First-principles data

According to r2SCAN+rVV10, CsLiRu2O6 (#162) has a D_calc of 4.58 g/cc, a ΔE vs. competing phases of 10 meV/atom and an atomization energy per atom of 4.76 eV per atom. At the DFT (r2SCAN) level, Y2Mn2C3 (#12) shows a D_calc of 5.74 g/cc, a ΔE vs. competing phases of 27 meV/atom, an atomization energy per atom of 5.71 eV per atom and a density of states at the Fermi level of 0.37 per eV per atom.